Simulation summary

formula	symmetry	case	functional	remark	ΔE_sub [eV]
La2PtSe	R-3m	S_Se defect, sublattice concentration 1/7	SevenNet-l3i5 (machine-learned potential)	-	-0.20
BaTiO3	C222_1	Sb_Ti defect (site 2 of 2), sublattice concentration 1/6	r2SCAN	doubtful	6.38
ordered Hf0.75Ti0.25N	C2/m	O_N defect (site 1 of 5), sublattice concentration 1/24	MACE-MPA-0 (machine-learned potential)	-	-1.38
Zn3Al2Sn3N8	P-4	Ga_Al defect (site 2 of 2), sublattice concentration 1/4	HSE06	doubtful: it includes the strain energy of another functional's geometry	1.89